AlGaNAs [P3m1, no. 156], pressure: 6 GPa
functional: r²SCAN
resistivity times mean free path, ρλ (along c): 101.4 10⁻¹⁶ Ω m²

ordered AgBa0.5Sr0.5Sb [P-4m2, no. 115]
functional: r²SCAN
electron effective mass: 0.10 electron masses